Simulation summary

| formula | case | functional | remark | result |
|---|---|---|---|---|
| interstitial H in amorphous In-W oxide (In:W = 14:1) | 156-atom sample no. 3, Fermi level at the conduction band minimum, against ½H2 | HSE06 | a learned potential made the glass; not checked against measurements; the trap may ionise in a larger cell | energy of formation at the most favourable site as a hydroxyl group with two neighbouring trapped electrons (charge -1) 0.41 eV |
| H interstitial in 3:1:2 (In:Sn:Zn) amorphous In-Sn-Zn oxide | number of atoms: 145, sample index: 1, Fermi level: CBM, reference: ½H2 | HISS | a learned potential made the glass; not checked against measurements | ΔE_f of the most stable configuration among the sites, q = +1 -0.97 eV |